r²SCAN+rVV10 predicts that a gain peak (mostly the O-H stretch of weakly hydrogen-bonded OH bonded to Si) in the infrared difference spectrum (after less before, reacting groups only, field normal to the surface, 20 cm-1 line width) of the step O-HfI3* + H → O-HfI2* + HI (earlier: HfI4 binds at O-H and loses I as HI) on α-cristobalite SiO2(101) slab bearing 4.9 single silanols (≡Si-OH) per square nanometer of surface (cell area 1.6 nm²) (remark: not checked against measurements; the product may have lower forms) has an increase in IIR per cell, reported as one line of the same peak amplitude of 160 km/mol.